First-principles data

MgTe [Fm-3m], +4.5% biaxial strain in the (111) plane by LDA+SOC => calculated Eg 0.00 eV; vs experimental value: unstrained MgTe (phase not stated): band gap = 3.49 eV
Sn₆SSeTe₄ [P3m1], in the Ge₆SSeTe₄ lattice by HISS => calculated Eg 0.00 eV
LaAg₅Ba₂Se₅S [Cm] by HSE06 hybrid DFT => calculated Eg 2.01 eV
InPd₂ [Fd3̄m], in the Ni₂In lattice by HSE06 hybrid DFT => calculated Eg 0.00 eV
Al₄AsBi₃ [P4̄3m] by r2SCAN+D3(BJ) => calculated Eg 0.38 eV
Ta4AlSi [I422] by HSE06 hybrid DFT => calculated Eg 0.00 eV
Na₃K₃SbAs₂H₃ [R3] by DFT (PBEsol) => calculated Eg 0.76 eV
Al₂InN₃ [I4̄m2], +0.5% equibiaxial strain in (001) by DFT (PBEsol) => calculated Eg 1.70 eV
CuK₄CsO₂Se [P4/mmm], -0.75% strain applied along the [001] axis by PBEsol+D3 => calculated Eg 1.21 eV
Al₃PdCa₃Ge₂ [P6̄2m] by WC => calculated Eg 0.00 eV
γ-Si₃N₄ [Fd3̄m], +3% (111) biaxial strain, out-of-plane dimension fixed by WC => calculated Eg 2.70 eV; vs experimental value: unstrained Si3N4 (γ, spinel, Fd-3m): band gap = 5.05 eV (direct)
MoW₄Ta₂ [R3̄m] by optB88-vdW => calculated Eg 0.00 eV